Calculated properties

Q: What does HSE06 on r²SCAN geometries give for interstitially incorporated La in amorphous ZrO2 (total charge +3, sample mean over the set of cells) (remark: not checked against measurements; a learned potential made the glass; a lower path may be missing)?
A: The barrier to migrate 10 Å from its lowest site is 6.12 eV.